{"formula": "pristine Co(0001)", "case": "surface Co atom (bonded to 9 Co, and to Ga of the adsorbate; level with the adsorbate-free surface's top heavy atom; one of 3 alike) beside reacted GaCl3 (split into ClGa (on Co) and 2 × Cl (on Co)), θ = 1.19 nm⁻²", "xc": "PBEsol ΔSCF on r2SCAN+rVV10 geometries", "remark": "its lab check passed, but had no case like this; other products may be lower; about the mean of a spin-split line", "Co 2p3/2 core-level shift with respect to the substrate line [eV]": -0.17}